We ran LDA on ZrI4 [P2/c] (+2.4% strain along [100], no Poisson relaxation) and found that its strain energy E_s is 1.351 meV/atom and its uniaxial tensile stress (negative in compression) is 0.441 GPa.

When LiNbO3-type LiTaO3 (uniaxial strain ε = -1% along [11-20]) is calculated with PBEsol, the strain energy E_s is 0.787 meV/atom and the uniaxial tensile stress (negative in compression) is -2.026 GPa.

We ran PET-MAD-S 1.6 (machine-learned potential) on MgV2O6 [C2/m] (uniaxial strain ε = -1.6% along [100]) and found that its strain energy E_s is 0.587 meV/atom and its uniaxial tensile stress (negative in compression) is -0.710 GPa.

When Fe2CoNiB4 [Pm] (+3% biaxial strain in the (010) plane, other dimensions held) is calculated with PBEsol (remark: doubtful), the strain energy E_s is 26.40 meV/atom.

We ran PET-OMat-S (machine-learned potential) on Fe2Co3Pt [Cmmm] (-2% biaxial strain in the (001) plane) and found that its strain energy E_s is 1.879 meV/atom and its avg. in-plane stress (+ = tension) is -0.697 GPa.

We ran PW91 on HfTi3Si4 [Pmn21] (-1.5% biaxial strain parallel to (001)) and found that its strain energy E_s is 7.204 meV/atom and its avg. in-plane stress (+ = tension) is -5.013 GPa.

When WTiSSe3 [P3m1] (-4.5% biaxial strain in the (0001) plane, other dimensions held) is calculated with GFN1-xTB (tight binding), the strain energy E_s is 42.34 meV/atom and the avg. in-plane stress (+ = tension) is -9.068 GPa.

When TaNb3Se8 [P2/m] (uniaxial strain ε = -1.5% along [100]) is calculated with MACE-MPA-0 (machine-learned potential), the strain energy E_s is 0.861 meV/atom and the uniaxial tensile stress (negative in compression) is -0.861 GPa.

We ran PET-OMAD-S (machine-learned potential) on CuZn2ScSe4 [I-42m] ((001) biaxial strain, ε_∥ = -3%, ε_⊥ = 0) and found that its strain energy E_s is 17.91 meV/atom and its avg. in-plane stress (+ = tension) is -4.461 GPa.

When a sheet of MoTe2 (uniaxial strain ε_xx = +3%, x ∥ shortest lattice vector) is calculated with PBE, the strain energy E_s is 6.757 meV/atom and the 2D uniaxial stress σ (positive in tension) is 1.921 N/m.

When NiAs-type BaO [P63/mmc] ((0001) biaxial strain, ε_∥ = +1%, ε_⊥ = 0) is calculated with rigid-ion Morse (force field), the strain energy E_s is 1.566 meV/atom and the avg. in-plane stress (+ = tension) is 1.173 GPa.

When NaReO4 [I41/a] (+1.2% biaxial strain in the (001) plane) is calculated with MACE-MPA-0 (machine-learned potential), the strain energy E_s is 0.345 meV/atom and the avg. in-plane stress (+ = tension) is 0.310 GPa.

We ran PBEsol on YSc3O6 [R3] (+2.4% uniaxial strain along [0001]) and found that its strain energy E_s is 3.314 meV/atom and its uniaxial tensile stress (negative in compression) is 3.768 GPa.

We ran r2SCAN on GeSi5 [Cm] ((001) biaxial strain, ε_∥ = +2.4%, ε_⊥ = 0) (remark: doubtful) and found that its strain energy E_s is 16.38 meV/atom.

We ran MACE-MPA-0 (machine-learned potential) on Nb3Cr2N5 [C2/m] (+1.2% biaxial strain parallel to (100)) and found that its strain energy E_s is 2.871 meV/atom and its avg. in-plane stress (+ = tension) is 3.638 GPa.

We ran EAM (force field) on WMo [P2/m] (+1% biaxial strain parallel to (001)) and found that its strain energy E_s is 4.930 meV/atom and its avg. in-plane stress (+ = tension) is 4.939 GPa.

We ran LDA on SnGe [I-4m2] (+2% uniaxial strain along [110], other dimensions held) (remark: doubtful: it includes the strain energy of another functional's geometry) and found that its strain energy E_s is 8.196 meV/atom.

We ran PBE on wurtzite InSb (-1.6% biaxial strain parallel to (0001)) and found that its strain energy E_s is 4.902 meV/atom and its avg. in-plane stress (+ = tension) is -1.382 GPa.

When TiCr3Al2C2 [P3m1] (-2.4% uniaxial strain along [11-20]) is calculated with PET-OMAD-S (machine-learned potential), the strain energy E_s is 5.573 meV/atom and the uniaxial tensile stress (negative in compression) is -6.794 GPa.

When BiSbSTe2 [Cm] (-0.8% biaxial strain parallel to (100)) is calculated with PBE+D3(BJ), the strain energy E_s is 0.902 meV/atom and the avg. in-plane stress (+ = tension) is -0.608 GPa.

We ran EAM (force field) on PtCu4Al2 [R3m] (+1.6% strain along [0001], no Poisson relaxation) and found that its strain energy E_s is 1.762 meV/atom and its uniaxial tensile stress (negative in compression) is 2.531 GPa.

When Ru2Co2CuAl3 [P2/m] ((001) biaxial strain, ε_∥ = +3%, ε_⊥ = 0) is calculated with PBE (remark: doubtful), the strain energy E_s is 27.37 meV/atom.

We ran PBEsol on Ag5Cl4Br [C2/m] (+3% biaxial strain parallel to (001)) and found that its strain energy E_s is 4.468 meV/atom and its avg. in-plane stress (+ = tension) is 1.181 GPa.

We ran PBE+D3(BJ) on LiAgSe [P4/nmm] (-1% biaxial strain parallel to (001)) and found that its strain energy E_s is 1.026 meV/atom and its avg. in-plane stress (+ = tension) is -0.945 GPa.